[HSE06] bixbyite In2O3 (space group Ia-3, No. 206), C_O–C_O complex, energetically preferred configuration in each charge state (remark: not checked against measurements): relaxation volume in charge state +2 with the Fermi level at the valence band maximum = 10.7 Å^3, Ω_rel for q = +2 with EF at the conduction-band minimum = 22.6 Å^3, min. slope of formation energy vs. (001) biaxial tensile strain across orientational variants of the defect, q = +2, EF = VBM = -206 meV/%, upper bound over defect orientations of the formation energy change per unit tensile biaxial strain in the (001) plane, charge +2, Fermi level at VBM = -13 meV/%, strain derivative of the defect formation energy for uniaxial stress along [110] (tensile strain positive), charge state +2, EF at the VBM, minimum over defect orientations = -70 meV/%, strain coefficient of the formation energy (tension positive) for uniaxial loading along [110] with free lateral relaxation, most positive over orientations, charge +2, Fermi level at EV = 32 meV/%
[RPBE] C11b MoSi2, Sb_Mo (remark: not checked against measurements): Ω_rel = 16.8 Å^3, biaxial strain coefficient of the formation energy, (001) plane, tensile strain positive = -374 meV/%, formation energy change per unit tensile strain under [100] uniaxial stress = -141 meV/%
[HSE06] hexagonal La2O3 (space group P-3m1, No. 164), F_O–Al_La complex, energetically preferred configuration in each charge state (remark: not checked against measurements): defect relaxation volume for q = 0 = -0.7 Å^3
[DD-r2SCAN] InGaZnO4 (space group P2/m), N on O's site next to interstitial F, with its cations ordered, in its lowest form at each charge (remark: the pair may not be bound; not checked against measurements): relaxation volume in charge state -2 with the Fermi level at the valence band maximum = 7.9 Å^3, Ω_rel for q = -2 with EF at the conduction-band minimum = 0.5 Å^3, formation energy shift per percent of tensile biaxial (001) strain, q = -2, at EF = EV = -246 meV/%, formation energy change per unit tensile strain under [100] uniaxial stress, q = -2, EF at the valence band maximum = -46 meV/%
[r2SCAN] MnP-type NiSi (space group Pnma), Ag on Ni's site next to a vacancy of Ni, in the lowest form on its migration path (remark: a rival form or path lies close; not checked against measurements): Ω_rel = 4.3 Å^3
[DD-r2SCAN] diamond (C), Li_C, energetically preferred configuration in each charge state (remark: the spin is unsure): defect relaxation volume for q = 0 = 5.7 Å^3, biaxial strain coefficient of the defect formation energy ((001) plane, tensile positive), lowest value over all orientations, charge state 0 = -297 meV/%, (dE_f/dε_∥)_max over orientations, (001) biaxial strain, tension positive, q = 0 = -297 meV/%, strain derivative of the defect formation energy for uniaxial stress along [110] (tensile strain positive), charge state 0, minimum over defect orientations = -165 meV/%, dE_f/dε for uniaxial stress ∥ [110] (ε > 0 in tension, q = 0, max. over orientations) = -129 meV/%
[PBEsol] B20 CoSi, B_Si (remark: not checked against measurements): Ω_rel = -4.9 Å^3, solute local moment = 0.0 Bohr magnetons, change in total magnetic moment due to the defect = 0.0 Bohr magnetons, biaxial strain coefficient of the formation energy, (001) plane, tensile strain positive = 89 meV/%, formation energy change per unit tensile strain under [100] uniaxial stress = 32 meV/%
[HSE06] m-HfO2, Mo_i, energetically preferred configuration in each charge state (remark: not checked against measurements): relaxation volume in charge state +1 with the Fermi level at the valence band maximum = 15.0 Å^3, Ω_rel for q = +1 with EF at the conduction-band minimum = 15.0 Å^3
[DD-r2SCAN] 4H-SiC, Hg_Si, energetically preferred configuration in each charge state (remark: not checked against measurements): relaxation volume in charge state -1 with the Fermi level at the valence band maximum = 11.6 Å^3, Ω_rel for q = -1 with EF at the conduction-band minimum = 11.1 Å^3, formation energy shift per percent of tensile biaxial (001) strain, q = -1, at EF = EV = -244 meV/%, strain derivative of the defect formation energy for uniaxial stress along [100] (tensile strain positive), charge state -1, EF at the VBM, minimum over defect orientations = -138 meV/%, strain coefficient of the formation energy (tension positive) for uniaxial loading along [100] with free lateral relaxation, most positive over orientations, charge -1, Fermi level at EV = -77 meV/%
[r2SCAN] Ni3Si (space group Pm-3m, No. 221), Si_i, displacing one Ni atom from its lattice site: ΔV_rel, 216-site supercell = 21.0 Å^3, shortest defect–Ni distance = 2.09 Å, Bader charge of the Si defect atom = 0.79 e
[r2SCAN] W (space group Im-3m, No. 229), Hf_W: ΔV_rel, 216-site supercell = 3.7 Å^3, shortest defect–W distance = 2.79 Å, Bader charge of the Hf defect atom = 1.30 e
[DD-r2SCAN] θ-Al2O3, H_i–Mg_Al complex, energetically preferred configuration in each charge state (remark: the pair may not be bound; not checked against measurements): relaxation volume in charge state -2 with the Fermi level at the valence band maximum = 11.0 Å^3, Ω_rel for q = -2 with EF at the conduction-band minimum = -3.5 Å^3, formation energy shift per percent of tensile biaxial (001) strain, q = -2, at EF = EV = -203 meV/%, formation energy change per unit tensile strain under [100] uniaxial stress, q = -2, EF at the valence band maximum = -75 meV/%
[DD-r2SCAN] zinc-blende GaAs (space group F-43m), interstitial H next to interstitial H, in its lowest form at each charge: defect relaxation volume for q = 0 = 6.1 Å^3, biaxial strain coefficient of the defect formation energy ((001) plane, tensile positive), lowest value over all orientations, charge state 0 = -40 meV/%, (dE_f/dε_∥)_max over orientations, (001) biaxial strain, tension positive, q = 0 = -29 meV/%, strain derivative of the defect formation energy for uniaxial stress along [110] (tensile strain positive), charge state 0, minimum over defect orientations = -20 meV/%, dE_f/dε for uniaxial stress ∥ [110] (ε > 0 in tension, q = 0, max. over orientations) = -14 meV/%
[r2SCAN] Au (space group Fm-3m, No. 225), Zr_Au: ΔV_rel, 216-site supercell = 3.8 Å^3, shortest defect–Au distance = 2.91 Å, Bader charge of the Zr defect atom = 1.91 e
[r2SCAN] Al (space group Fm-3m, No. 225), O_i, energetically preferred site, O with 4 neighboring Al (remark: rough, from a coarse k-mesh): Ω_rel = 7.7 Å^3
[r2SCAN] wurtzite AlN (space group P63mc), Pt on Al's site, in its lowest form at each charge (remark: not checked against measurements): relaxation volume in charge state +1 with the Fermi level at the valence band maximum = 6.1 Å^3, Ω_rel for q = +1 with EF at the conduction-band minimum = 12.8 Å^3, formation energy shift per percent of tensile biaxial (001) strain, q = +1, at EF = EV = -121 meV/%, formation energy change per unit tensile strain under [100] uniaxial stress, q = +1, EF at the valence band maximum = -43 meV/%